[r2SCAN with HSE06 band edges] CdBeS2 in Pna2_1, S antisite on the Cd site (S_{Cd}): transition level above valence band (+2/+1) = 0.18 eV, transition level below conduction band (+2/+1) = 3.41 eV, transition level above valence band (+1/0) = 0.97 eV, transition level below conduction band (+1/0) = 2.62 eV, transition level above valence band (0/-1) = 1.92 eV, transition level below conduction band (0/-1) = 1.67 eV